Simulation summary

Calculations on the neutral point defect Hg_I in a sheet of HgGaTeI (36-atom cell) with WC yield a calculated max. energy gap near E_F of 1.612 eV and a calculated energy of the lowest unoccupied state relative to the highest occupied state of 0.000 eV.
Calculations on the point defect Ta_Zr in HfZrIr4Zn2 (space group P4/mmm) (1 in 4) with DFT-PBEsol yield a substitutional energy of 0.70 eV.
Calculations on Ca2Pt2GaSn3 (space group Cm) with DFT-PBEsol yield a volume of 21.4 Å^3/atom.
Calculations on Hf5Fe2Au (space group I4/mcm) with DFT-r2SCAN yield a unit-cell parameter a of 7.195 Å and a lattice constant c of 11.31 Å.
Calculations on a neutral Sn vacancy (4-fold site) in La2Ir4Sn3Sb (space group P-4m2) (30-atom cell, from the pure elements) with DFT-r2SCAN yield an E_form of 2.14 eV.
With rev-vdW-DF2, we obtain for Y2OI2 (space group C2/m) a D(E) averaged from about 0.4 eV below to about 0.4 eV above E_F of 0.527 states/eV per atom.
With SOGGA11-X, we obtain for Cd2Ge2PAs3 (space group C2) a calculated max. energy gap near E_F of 2.272 eV and a calculated energy of the lowest unoccupied state relative to the highest occupied state of 2.272 eV.
With optB88-vdW, we obtain for TiRh3(111) surface (space group Pm-3m) (6.6 Å film) an E_vac − E_F of 4.80 eV.